- HZO [No. 7], Oᵢ-Ta_Hf complex, polar orthorhombic phase, Hf and Zr in alternate (001) planes, charge -2, spin 1/2, about C1 symmetry, nucleus: O with 2 Zr at 2.07 to 2.17 Å, 1 Hf at 2.08 Å and 1 Ta at 2.65 Å, 2.65 Å from the atom with the most spin: PBEsol on HSE06 geometries isotropic hyperfine parameter a for ¹⁷O -3.55 MHz, axial component of the ¹⁷O hyperfine tensor, (A∥ − A_iso)/2 -0.39 MHz, nuclear quadrupole coupling constant of ¹⁷O -1.34 MHz, spin density integrated over the atom's Voronoi cell 0.007 electrons
- hexagonal lanthana, Sc_La, charge -1, spin 1/2, about Cs symmetry, nucleus: O with 4 La at 2.32 to 2.43 Å, 2.34 Å from the atom with the most spin, mean of 2 alike: r2SCAN on HSE06 geometries (remark: the cell is far too small for this state; in a test radical the isotropic part was over 25% off the all-electron value) isotropic hyperfine parameter a for ¹⁷O -3.75 MHz, axial component of the ¹⁷O hyperfine tensor, (A∥ − A_iso)/2 -3.69 MHz
- monoclinic HfO2 [P21/c], Nb on Hf's site next to interstitial H, charge -1, spin 1/2, about C1 symmetry, nucleus: O with 2 Hf at 2.01 to 2.09 Å, 1 Nb at 2.10 Å and 1 H at 2.13 Å, 2.1 Å from the atom with the most spin: r2SCAN on HSE06 geometries (remark: in a test radical the isotropic part was over 25% off the all-electron value) isotropic hyperfine parameter a for ¹⁷O -1.51 MHz, axial component of the ¹⁷O hyperfine tensor, (A∥ − A_iso)/2 -3.85 MHz
- theta-Al2O3 [C2/m], Si on Al's site next to Si on Al's site, charge +1, spin 1/2, on the Al site with 4 O at a mean 1.77 Å and the Al site with 4 O at a mean 1.77 Å, about Cs symmetry, nucleus: O with 2 Si at 1.73 Å and 1 Al at 1.88 Å, 1.73 Å from the atom with the most spin: r2SCAN on HSE06 geometries (remark: this charge is never the stable one; in a test radical the isotropic part was over 25% off the all-electron value) isotropic hyperfine parameter a for ¹⁷O -178 MHz, axial component of the ¹⁷O hyperfine tensor, (A∥ − A_iso)/2 -19.0 MHz
- β-gallium(III) oxide, Hᵢ-Fe_Ga complex, charge 0, spin 2, on the Ga site with 6 O at a mean 2.00 Å, about C1 symmetry, nucleus: O with 3 Ga at 1.85 to 2.08 Å and 1 Fe at 2.07 Å, 2.07 Å from the atom with the most spin: r2SCAN on HSE06 geometries (remark: in a test radical the isotropic part was over 25% off the all-electron value) isotropic hyperfine parameter a for ¹⁷O -11.3 MHz, axial component of the ¹⁷O hyperfine tensor, (A∥ − A_iso)/2 -2.02 MHz
- IGZO [No. 10], V_O-Zn_Ga complex, Ga and Zn ordered in rows, charge 0, spin 1/2, on the O site with 2 Ga and 2 Zn at a mean 1.99 Å, about Cs symmetry, nucleus: O with 2 Ga at 1.87 to 1.95 Å and 2 Zn at 2.05 to 2.21 Å, 2.21 Å from the atom with the most spin, mean of 2 alike: r2SCAN on HSE06 geometries (remark: this charge is never the stable one; in a test radical the isotropic part was over 25% off the all-electron value) isotropic hyperfine parameter a for ¹⁷O -56.7 MHz, axial component of the ¹⁷O hyperfine tensor, (A∥ − A_iso)/2 -5.47 MHz
- wurtzite ZnO [P63mc], Re on Zn's site, charge +2, spin 3/2, about Cs symmetry, nucleus: O with 1 Re at 1.98 Å and 3 Zn at 1.99 to 2.09 Å, 1.98 Å from the atom with the most spin, mean of 2 alike: DD-PBE0 on HSE06 geometries isotropic hyperfine parameter a for ¹⁷O -14.4 MHz, axial component of the ¹⁷O hyperfine tensor, (A∥ − A_iso)/2 4.68 MHz, nuclear quadrupole coupling constant of ¹⁷O -3.20 MHz, spin density integrated over the atom's Voronoi cell 0.146 electrons
- cubic yttria [No. 206], V_O-N_O complex, charge 0, spin 1/2, about C1 symmetry, nucleus: O with 4 Y at 2.22 to 2.35 Å, 2.22 Å from the atom with the most spin: HSE06 isotropic hyperfine parameter a for ¹⁷O -13.0 MHz, axial component of the ¹⁷O hyperfine tensor, (A∥ − A_iso)/2 -3.14 MHz, nuclear quadrupole coupling constant of ¹⁷O 0.78 MHz, quadrupole asymmetry parameter 0.72, spin density integrated over the atom's Voronoi cell 0.053 electrons, s-projected spin magnetization within the atom's PAW sphere 0.002 electrons
- anatase titanium dioxide, Co_Ti, charge 0, spin 1/2, about C2v symmetry, nucleus: O with 1 Co at 1.77 Å and 2 Ti at 2.00 Å, 1.77 Å from the atom with the most spin: HSE06 (remark: a lower, rearranged state exists) isotropic hyperfine parameter a for ¹⁷O -13.1 MHz, axial component of the ¹⁷O hyperfine tensor, (A∥ − A_iso)/2 -28.1 MHz, nuclear quadrupole coupling constant of ¹⁷O -4.47 MHz, quadrupole asymmetry parameter 0.04, spin density integrated over the atom's Voronoi cell 0.128 electrons, s-projected spin magnetization within the atom's PAW sphere 0.002 electrons
- α-quartz germania [No. 152], Hᵢ-N_O complex, charge +1, spin 1/2, about C1 symmetry, nucleus: O with 2 Ge at 1.74 to 1.75 Å, 3.28 Å from the atom with the most spin: DD-PBE0 on HSE06 geometries isotropic hyperfine parameter a for ¹⁷O -2.08 MHz, axial component of the ¹⁷O hyperfine tensor, (A∥ − A_iso)/2 -1.01 MHz, nuclear quadrupole coupling constant of ¹⁷O -7.43 MHz, spin density integrated over the atom's Voronoi cell 0.004 electrons
- monoclinic ZrO2 [P21/c], Cr on Zr's site, charge 0, spin 1, about C1 symmetry, nucleus: O with 1 Cr at 2.02 Å and 3 Zr at 2.19 to 2.30 Å, 2.02 Å from the atom with the most spin: DD-PBE0 on HSE06 geometries isotropic hyperfine parameter a for ¹⁷O 1.52 MHz, axial component of the ¹⁷O hyperfine tensor, (A∥ − A_iso)/2 2.35 MHz, nuclear quadrupole coupling constant of ¹⁷O -2.17 MHz, spin density integrated over the atom's Voronoi cell -0.013 electrons
- zircon-type ZrSiO₄, Y_Zr-P_Si complex, charge +1, spin 1/2, about Cs symmetry, nucleus: O with 1 Si at 1.59 Å, 1 Zr at 2.14 Å and 1 Y at 2.35 Å, 2.52 Å from the atom with the most spin: HSE06 isotropic hyperfine parameter a for ¹⁷O -1.12 MHz, axial component of the ¹⁷O hyperfine tensor, (A∥ − A_iso)/2 -5.08 MHz, nuclear quadrupole coupling constant of ¹⁷O -2.96 MHz, quadrupole asymmetry parameter 0.02, spin density integrated over the atom's Voronoi cell 0.029 electrons, local p-channel spin population (PAW-sphere projection) 0.026 electrons
- α-quartz silica [No. 154], Cd_Si, charge +1, spin 3/2, about C1 symmetry, nucleus: O with 1 Si at 1.67 Å and 1 Cd at 2.36 Å, 2.78 Å from the atom with the most spin, mean of 2 alike: r2SCAN on HSE06 geometries (remark: a lower, rearranged state exists; in a test radical the isotropic part was over 25% off the all-electron value) isotropic hyperfine parameter a for ¹⁷O -32.2 MHz, axial component of the ¹⁷O hyperfine tensor, (A∥ − A_iso)/2 -41.0 MHz
- tetragonal rutile tin dioxide, Co_Sn, charge -1, spin 2, about D2h symmetry, nucleus: O with 1 Co at 2.01 Å and 2 Sn at 2.05 Å, 2.01 Å from the atom with the most spin, mean of 2 alike: PBEsol on HSE06 geometries isotropic hyperfine parameter a for ¹⁷O -19.6 MHz, axial component of the ¹⁷O hyperfine tensor, (A∥ − A_iso)/2 -2.32 MHz, nuclear quadrupole coupling constant of ¹⁷O 5.84 MHz, spin density integrated over the atom's Voronoi cell 0.143 electrons
- zircon-type hafnium silicate, vanadium substitutional on hafnium, charge 0, spin 1/2, about D2d symmetry, nucleus: O with 1 Si at 1.63 Å, 1 V at 2.05 Å and 1 Hf at 2.27 Å, 2.05 Å from the atom with the most spin, mean of 4 alike: PBEsol on HSE06 geometries isotropic hyperfine parameter a for ¹⁷O 7.99 MHz, axial component of the ¹⁷O hyperfine tensor, (A∥ − A_iso)/2 -3.81 MHz, spin density integrated over the atom's Voronoi cell 0.017 electrons
- bixbyite indium(III) oxide, Oᵢ-Mo_In complex, charge 0, spin 1/2, on the In site with 6 O at a mean 2.19 Å, about C1 symmetry, nucleus: O with 1 Mo at 1.80 Å and 2 In at 2.21 to 2.30 Å, part of the defect, 1.8 Å from the atom with the most spin: DD-PBE0 on HSE06 geometries isotropic hyperfine parameter a for ¹⁷O 3.92 MHz, axial component of the ¹⁷O hyperfine tensor, (A∥ − A_iso)/2 5.00 MHz, nuclear quadrupole coupling constant of ¹⁷O 3.73 MHz, spin density integrated over the atom's Voronoi cell -0.020 electrons
- tetragonal SrTiO3 [I4/mcm], Al on Ti's site next to interstitial H, charge +1, spin 1/2, about C1 symmetry, nucleus: O with 1 H at 1.82 Å, 1 Al at 1.89 Å, 1 Ti at 2.22 Å and 3 Sr at 2.71 to 2.86 Å, 2.37 Å from the atom with the most spin: HSE06 (remark: some of the distortion may be the host's own) isotropic hyperfine parameter a for ¹⁷O -44.9 MHz, axial component of the ¹⁷O hyperfine tensor, (A∥ − A_iso)/2 -66.0 MHz, nuclear quadrupole coupling constant of ¹⁷O -6.68 MHz, quadrupole asymmetry parameter 0.28, spin density integrated over the atom's Voronoi cell 0.418 electrons, s-projected spin magnetization within the atom's PAW sphere 0.009 electrons
- MgO [Fm-3m], Na on Mg's site next to a vacancy of Mg, charge +1, spin 2, about C2v symmetry, nucleus: O with 6 Mg at 2.06 to 2.14 Å, 5.83 Å from the atom with the most spin, mean of 2 alike: HSE06 isotropic hyperfine parameter a for ¹⁷O -0.52 MHz, axial component of the ¹⁷O hyperfine tensor, (A∥ − A_iso)/2 -1.51 MHz, nuclear quadrupole coupling constant of ¹⁷O -0.76 MHz, quadrupole asymmetry parameter 0.51, spin density integrated over the atom's Voronoi cell 0.033 electrons, s-projected spin magnetization within the atom's PAW sphere 0.001 electrons